PBEsol gives Rh9Ta2Zr (P-3m1) a V/N of 14.4 A^3/atom. r2SCAN predicts that Zn3Cd2In2S8 (F222) (-1.2% biaxial strain in the (001) plane) has a V/N of 22.9 A^3/atom. r2SCAN predicts that CsPbInCl6 (P312) (-0.8% uniaxial strain along [11-20]) has a V/N of 37.3 A^3/atom. HSEsol+SOC gives BePb2SSe2 (Imm2) a V/N of 22.7 A^3/atom. PBEsol gives AlMg2NbO6 (R3) a V/N of 10.1 A^3/atom. r2SCAN gives V2MoCr (F-43m) (+3% biaxial strain in the (001) plane) a V/N of 13.8 A^3/atom. r2SCAN+D3(BJ)-ATM predicts that Hf3SnO8 (I-42m) has a V/N of 11.2 A^3/atom. r2SCAN gives AuCdNi2 (P4/mmm) a V/N of 14.2 A^3/atom. PBEsol gives Ag2Cu3Ta (P4mm) (under an applied pressure of 8 GPa) a V/N of 13.5 A^3/atom. HSE06+D3 predicts that F (fluorine) (P63/m) (remark: doubtful: two programs disagree under rVV10) has a V/N of 17.5 A^3/atom. PBEsol gives Ni3O8 (R-3) (remark: not the ground state) a V/N of 8.9 A^3/atom. HSE06 gives AuCuSb2Sn2 (P-4m2) a V/N of 24.7 A^3/atom.